Crystal	Case	Theory	Remark	Ionic polarization P_ion (nominal charges) [μC cm⁻²]
S-doped anatase TiO2 (1 S replacing O per 16 f.u.)	stress-free, space group P1, the ideal anatase cell's axes a ≤ b	DFT-PBEsol	not checked against measurements; functionals give different space groups; the cell is polar, so this may be a frozen ferroelectric's response; includes local shifts around the defects	8.1
perovskite-type SrZrO3 co-doped on the Sr sublattice with 1 Bi and 1 Li per 8 formula units	lowest-energy configuration found, zero stress, space group Pm, pseudocubic axes with a ≤ b ≤ c	r²SCAN+rVV10	not checked against measurements; another form of the cell is lower in this method; the cell is polar, so this may be a frozen ferroelectric's response; includes local shifts around the defects	11.1
defective BaTiO3 in the perovskite structure with 1 Ba vacancy and 1 Ti-site W per 8 f.u.	most stable configuration found, fully relaxed, R3m symmetry, pseudocubic a ≤ b ≤ c	DFT (LDA)	not checked against measurements; the cell is polar, so this may be a frozen ferroelectric's response; includes local shifts around the defects	15.4
La/Sc co-doped BaTiO3 perovskite (4 La replacing Ba and 4 Sc replacing Ti per 8 f.u.)	one SQS realization, cell and ions fully relaxed at 0 GPa, Cc, axes a_pc ≤ b_pc ≤ c_pc	DFT-PBEsol	not checked against measurements; the cell is polar, so this may be a frozen ferroelectric's response; includes local shifts around the defects	17.0